Computed values

CsAg₂I₃ (Cmcm, orthorhombic) | r2SCAN+rVV10 | magnetic moment: 0.00 Bohr magnetons per atom
TaAsF₈ (P1, triclinic) | r2SCAN+D4 | calculated density: 4.55 g/cm³ | formation energy with respect to competing phases: 27 meV/atom
orthorhombic CrVO₄ (Cmcm, orthorhombic) | r2SCAN+rVV10 | calculated density: 4.10 g/cm³ | atomization energy per atom: 5.88 eV/atom
Fe7As (Im-3m), double counting: fixed, kelvin: 600 | PBEsol+DMFT at 600 K with a fixed double counting | share of the density of states projected onto magnetic ions at the poorer gap edge in dynamical mean-field theory (0 if there is no gap or a wide band sets it): 0.0 %
RbK₂AuSi₄ (Pmmn, orthorhombic) | r2SCAN, of the electrons alone, at long wavelengths | real part of the refractive index: 2.873 | double refraction: 1.454
LiBaP (P6̄m2, hexagonal) | r2SCAN+rVV10 | heat of formation: -1.08 eV/atom
Li₂TiGeO₅ (P1̄, triclinic) | DFT (r2SCAN) | heat of formation: -2.49 eV/atom
Rb₂FeO₃ (Cmcm, orthorhombic), double counting: following, kelvin: 600 | PBEsol+DMFT at 600 K | share of the density of states projected onto magnetic ions at the poorer gap edge in dynamical mean-field theory (0 if there is no gap or a wide band sets it): 39 %